Calculated properties

[r2SCAN] Cs2OsO2F4 in C2/m, (010) surface, 12.6 Å film: electron affinity = 4.0 eV
[HSE06] CdHg4STe4 in Imm2, (100) surface, 4.5 Å film: electron affinity = 3.5 eV
[r2SCAN] BaAu2VSe4 in I222, (010) surface, 7.8 Å film: electron affinity = 4.9 eV
[MS1] HfSnSSe3, nanosheet: electron affinity = 5.3 eV
[HISS] BeGeN2 in Pna21, (100) surface, 7.7 Å film: electron affinity = 3.4 eV
[LDA] BeCdHgS3 in P3m1, (11-20) face, 7.8 Å film: electron affinity = 4.6 eV
[LDA] InAlAsSb in Pmn21, (110) surface, 15.0 Å film: electron affinity = 4.2 eV
[HSE06] In4AlP4As in I-4m2, (100) face, 8.3 Å film: electron affinity = 3.8 eV
[LDA] KFeCl4 in P21/c, (001) surface, 9.7 Å film: electron affinity = 6.1 eV
[r2SCAN] LaPdAs in P63/mmc, (11-20) face, 8.7 Å film: electron affinity = 3.2 eV
[TASK] In3P2As in Pmn21, (100) surface, 8.4 Å film: electron affinity = 3.3 eV
[LDA+SOC] ZrPtSSe3 in Cm, sheet, 1 layer (remark: doubtful): electron affinity = 5.0 eV
[revTPSS] ZrSSe in Pnma, (010) face, 7.7 Å film: electron affinity = 4.6 eV
[MS0] Li2AcBS4 in I-42m, (100) surface, 6.3 Å film: electron affinity = 3.7 eV
[PBEsol+D3] PbFCl-type BaFI, (100) face, 4.6 Å film: electron affinity = 1.4 eV
[r2SCAN] neodymium dioxide (NdO2) in C2/m, (010) face, 8.0 Å film: electron affinity = 2.1 eV